Calculated properties

cyclo[C(CHCH)CHCHCHCH]* → cyclo[C(CCH)CHCHCHCH]* + H* on Mo(110) | rev-vdW-DF2 (remark: not checked against measurements) | reaction energy (each species adsorbed separately) -0.39 eV
gaseous BMe2(O2CH), name: (formato)dimethylborane | ωB97M-V//ωB97X-D3(BJ) | change in the cation's energy on relaxing from the neutral's geometry -1.13 eV
amorphous InGaZnO4 of low density (4.75 g/cm³), Zn atom (bonded to 5 O at 1.98 to 2.26 Å), defect-free, quenched sample 8 | DFT (r2SCAN) (remark: such values missed their lab check; a learned potential made the glass) | quadrupole coupling C_Q of ⁶⁷Zn 21.2 MHz | field-gradient asymmetry η 0.75
Ca-doped SrTiO3 perovskite (2 Ca replacing Sr per 8 f.u.), orthorhombic Pmm2, single special quasirandom structure, stress-free, pseudocubic axes a ≤ b ≤ c | DFT (LDA) (remark: not checked against measurements; the perovskite cell's tilts and polarity may come from its cation order) | mean bond angle at the anions that join octahedra 164.0 degrees
Se-doped β-Ga2O3 (C2/m, 2.78% of O sites substituted, 1.6×10²¹ cm⁻³), periodic array of neutral dopants, site beside 3 Ga (1 of them tetrahedral), at the undoped r2SCAN lattice, no spin-orbit coupling | TASK on r²SCAN geometries (remark: not checked against measurements) | calculated mean energy of the second-lowest impurity band in the gap (above the valence band edge) 0.88 eV | calculated bottom of the second-lowest impurity band in the gap (above the valence band edge) 0.70 eV | calculated top of the second-lowest impurity band in the gap (above the valence band edge) 0.98 eV | filling of the second-lowest impurity band in the gap 100 % | share on Se of the second-lowest impurity band in the gap 37 % | share on Se's neighbors of the second-lowest impurity band in the gap 8 %
Co(0001) (clean surface), surface Co atom (bonded to 9 Co, and to Mo of the adsorbate; 0.2 Å below the adsorbate-free surface's top heavy atom) beside the adsorbed product of the step MoCl4* → MoCl3* + Cl* (earlier: MoCl5 dissociates at its bond to Cl), surface concentration Γ = 1.19 nm⁻² | r²SCAN on r²SCAN+rVV10 geometries (remark: the product may have lower forms) | Bader charge of Co (ground state) -0.32 e | Bader charge of Co (with the core hole, counting its charge) -0.35 e | local spin moment of Co (ground state) 1.32 μB | local spin moment of Co (with the core hole) 0.15 μB
free-standing HfO2 slab (parent phase: tetragonal P42/nmc, orientation: (101), cation layers: 5), indexed using lattice parameters 3.6, 3.6 and 5.2 Å, applied biaxial strain of -3%, nothing adsorbed | one-shot HSE06 on r²SCAN+rVV10 orbitals and geometries (remark: not checked against measurements; the k-mesh can miss a band edge) | ionisation energy (mean of both faces) 8.24 eV | electron affinity (mean of both faces) 2.16 eV | calculated band gap (counting any surface states) 6.1 eV
sapphire (alumina), vacancy–silicon defect pair (V_Al–Si_Al), charge -1, spin 1/2, about C1 symmetry, nucleus: Al with 6 O at 1.84 to 1.99 Å, 1.99 Å from the atom with the most spin | r²SCAN on HSE06 geometries (remark: the isotropic part lacks core polarization) | isotropic ²⁷Al hyperfine coupling a -12.3 MHz | axial ²⁷Al hyperfine coupling b (A∥ = a + 2b) 0.70 MHz
the reaction O2* → 2 O* on Ir(111) precovered with 3.1 acac per nm², 1.61 nm² cell, acac: acetylacetonate | rev-vdW-DF2 (remark: this method missed its lab check on clean surfaces' barriers; the layer has a lower arrangement that the search missed; the barrier may be far too high, as the path may not begin at the reactant's lowest pose; counts from the reactant's rearranged layer; the top may be too high, as its layer is in a higher form than the reactant's; the search may have missed a lower arrangement of the layer; any barrier to entering the layer is left out) | energy of the transition state relative to the gas-phase reactant -1.08 eV
solution-phase reaction HCl + Al(OH)2(OAl(OH)2(H2O))(H2O) → AlCl(OH)2(H2O) + Al(OH)3(H2O) (H2O solvent), purely implicit solvation in pure water, undissociated molecules at 1 M | DLPNO-CCSD(T)/CBS//B3LYP-D4 plus ωB97M-V/SMD solvation (remark: checked against only a few measurements) | Gibbs energy of reaction at 25 °C -3.4 kJ/mol
adsorbate-free In2O3(111) (bixbyite), top In atom (originally bonded to 5 O) carrying 1 dmae (the surface has 1 H on its O atoms; dmae = 2-dimethylaminoethoxide), 1.78 nm^2 surface supercell | r²SCAN+rVV10 | Bader charge of the In atom 1.93 e | total Bader charge of the ligands -0.63 e | outward displacement of the In atom 0.10 Å | length of the In atom's shortest bond to the surface 2.13 Å | number of the In atom's remaining bonds to the surface 5
a-InGaZnO (In:Ga:Zn = 1:1:2), O atom (bonded to 2 Ga and 1 Zn at 1.91 to 1.95 Å), non-defective cell, melt-quench realization 6 | DFT (r2SCAN) (remark: such values missed their lab check; a learned potential made the glass) | quadrupole coupling C_Q of ¹⁷O 4.56 MHz | field-gradient asymmetry η 0.67